Calculated properties

formula, symmetry, case, theory, remark, result
α-cristobalite SiO2(101) with 4.9 single silanols per nm², -, "band of the Si-O stretch of OH bonded to Si (mixed with the bend of OH bonded to Si; motion of the slab's own bonds; 10 modes per cell) at the reacting site before the step O-H* + MoOCl4 → O-MoOCl3* + HCl, 1.6 nm² cell", PBEsol, such values missed their lab check in r2SCAN+rVV10, harmonic vibrational frequency (intensity-weighted average) 913 cm-1
hydroxylated α-Al₂O₃(0001) (15.3 bridging OH/nm²), -, "band of the rock of CH2 bonded to two C (the higher in wavenumber of 2 such; one mode per cell) at the reacting site after the step Ru(chd)(CO)3 → Ru(chd)(CO)2* + CO (chd = 1,3-cyclohexadiene), 1.4 nm² surface cell", PBEsol, such values missed their lab check in r2SCAN+rVV10; the product may have lower forms, harmonic wavenumber 1004 cm-1
bare Ge(001)-2×1, -, "band of the Ge-B stretch of BH2 bonded to two Ge (mixed with the skeletal bend at GeH bonded to B and two Ge; the higher in wavenumber of 2 such; one mode per cell) at the reacting site after the step BH3(g) → BH2* + H* (at the two atoms of one dimer (bare Ge and bare Ge)), 2.6 nm² surface cell", r2SCAN+rVV10, "other bonds also changed, which the equation doesn't show; the product may have lower forms", harmonic wavenumber 587 cm-1; vibrational wavenumber in the harmonic approximation with hydrogen exchanged for deuterium 496 cm-1
bare molybdenum (110) substrate, -, "band of the symmetric Mo-F stretch of F bonded to three Mo (one mode per cell) at the reacting site before the step WF5* → WF4* + F* (earlier: WF6 dissociates at its bond to F), 1.1 nm² surface cell", PBEsol, such values missed their lab check in r2SCAN+rVV10, harmonic wavenumber 405 cm-1
GaAs, -, "oxygen–silicon defect pair (O_{As}–Si_{As}), charge 0, Cs symmetry, local vibrational mode: the 2nd highest of 6", r2SCAN, -, harmonic wavenumber 402 cm-1; harmonic wavenumber for a supercell of 64 lattice sites with single-k-point sampling 397 cm-1; harmonic frequency with the defect's ²⁸Si replaced by ³⁰Si 391 cm-1
bare Si(001)-2×1, -, "band of the wag of SiH2 bonded to Cl and Ge (one mode per cell) at the reacting site after the step SiH3Cl(g) → SiH2Cl* + H* (at the two atoms of one dimer (bare Si and bare Ge)), 2.4 nm² surface cell", PBEsol, the product may have lower forms, harmonic wavenumber 736 cm-1
β-Si₃N₄(0001) with NH₂ and NH coverages of 6.0 and 6.0 nm⁻², -, "band of the antisymmetric Si-N stretch of NH bonded to two Si (the higher in wavenumber of 2 such; one mode per cell) at the reacting site after the step N-H* + Si(nPr)Cl3 → N-Si(nPr)Cl2* + HCl, 1.5 nm² surface cell", rev-vdW-DF2, such values missed their lab check in r2SCAN+rVV10; the product may have lower forms, harmonic wavenumber 993 cm-1
bare ruthenium (0001) substrate, -, "band of the rock of CH3 bonded to C (mixed with the O-C stretch of CH bonded to two C and O; the 2nd highest in wavenumber of 4 such; one mode per cell) at the reacting site after the step AlMe2(OiPr) → AlMe(OiPr)* + Me*, 1.0 nm² surface cell", r2SCAN+rVV10, such values missed their lab check in r2SCAN+rVV10; the product may have lower forms, harmonic wavenumber 1116 cm-1
Ir(111) with a (2×2) O adlayer at quarter-monolayer coverage in fcc hollows, -, "band of the symmetric C-H stretch of CH3 bonded to Pt (3 modes per cell) at the reacting site after the step Pt(MeCp)Me3 → C9H15Pt* + H* (Pt(MeCp)Me3 dissociates at a C-H bond of the ring's methyl), 1.0 nm² surface cell", r2SCAN+rVV10, such values missed their lab check in r2SCAN+rVV10; the product may have lower forms, harmonic vibrational frequency (intensity-weighted average) 3023 cm-1; anharmonic wavenumber estimated from a Morse potential 2893 cm-1; vibrational wavenumber in the harmonic approximation with hydrogen exchanged for deuterium 2161 cm-1
GaN, -, "phosphorus–vacancy defect pair (P_{N}–V_{N}), charge +3, Cs symmetry, local vibrational mode: the highest of 3, in a phonon gap", PBEsol at r2SCAN's lattice, "its lab check passed, but had no case like this", harmonic wavenumber 496 cm-1
o-HfO₂, Pca2₁, "yttrium–hydrogen defect pair (Y_{Hf}–Hᵢ), charge -2, C1 symmetry, local vibrational mode: the 2nd highest of 3", RPBE at r2SCAN's lattice, -, harmonic wavenumber for a supercell of 96 lattice sites with single-k-point sampling 1244 cm-1